U$_3$AsP$_3$ (R3c) by DFT (r2SCAN) → energy given off in reacting with ice 1.67 eV per molecule